Simulation summary

We ran B3LYP-D4/C-PCM with 12 explicit outer waters on aqueous [La(C6H6O7)(H2O)7]⁺ (capped square antiprismatic, singlet, ligand bound by 2 carboxyl O, protonated at alcohol O and carboxyl O; ligand, in any protonation state: citrate) and found that its average distance from lanthanum to the coordinated carboxyl oxygen is 2.590 Å, its La–water bond distance (avg.) is 2.705 Å, its n_HB donated to outer-shell waters is 11 and its number of hydrogen bonds accepted from outer-sphere water molecules is 8.